Computed values

r2SCAN+SOC predicts that the (100) surface plane of TiSiNbGe₃ in C2, monoclinic (d_slab = 8.6 Å) has a work function of 4.4 eV.